amorphous 58SiO2·26BaO·16ZrO2 by r²SCAN+rVV10 (remark: a learned potential made the glass) => harmonic c_V at 100 K 0.213 kJ/(kg K), harmonic c_V at 150 K 0.307 kJ/(kg K), harmonic c_V at 200 K 0.381 kJ/(kg K), harmonic c_V at 250 K 0.440 kJ/(kg K), harmonic c_V at room temperature 0.488 kJ/(kg K), harmonic c_V at 400 K 0.559 kJ/(kg K)
a-Ge22Sb39Se39 by r²SCAN+rVV10 (remark: a learned potential made the glass) => harmonic c_V at 100 K 0.198 kJ/(kg K), harmonic c_V at 150 K 0.229 kJ/(kg K), harmonic c_V at 200 K 0.243 kJ/(kg K), harmonic c_V at 250 K 0.250 kJ/(kg K), harmonic c_V at room temperature 0.255 kJ/(kg K), harmonic c_V at 400 K 0.259 kJ/(kg K)